Computed values

| Crystal | Space group | System | Method | Result | experiment |
|---|---|---|---|---|---|
| Sc5SiSe4 | I4/m | (001) slab | DFT (r2SCAN) | E_surf 0.61 J/m² | - |
| Cu2Ta4O11 | C2221 | (100) slab | r2SCAN+U | E_surf 0.99 J/m² | - |
| ScGe2SbTe6 | R3 | - | r2SCAN+rVV10 | atomic volume 32.0 Å3/atom | - |
| TlLaTeSe | F-43m | - | DFT (r2SCAN) | incompressibility 34 GPa | - |
| Cu3WSbTe3 | R3m | - | DFT (r2SCAN) | ρ_calc 7.15 g/cm3; E_coh 3.66 eV atom⁻¹ | - |
| VWO4 | C2/m | - | DFT (r2SCAN) | E_form -2.44 eV atom⁻¹ | - |
| Sr3Mn2O7 | I4/mmm | - | PBEsol+U, on the structure from r2SCAN, of the electrons alone, at long wavelengths | RI 2.718; n_max − n_min 0.289 | - |
| NaTaO3 | R3c | - | DD-r2SCANH with spin-orbit coupling | computed band-gap energy 5.09 eV | NaTaO3 (perovskite): band gap = 4.0 eV (approximate value) |
| Hf3Ti7O20 | P21/c | - | hybrid DFT (HSE06) | E_form -3.29 eV atom⁻¹ | - |
| MoO2Cl2 | Cc | - | DFT (r2SCAN) | net spin moment 0.00 Bohr magnetons per atom | - |
| Pr2ZnGe4 | Pnma | wavelength: 633, thickness: 10 | PBEsol, from the optical spectrum | ωp,intra 3.05 eV | - |
| Cr3(P2O7)2 | P-1 | - | r2SCAN+U | atomic volume 11.3 Å3/atom | - |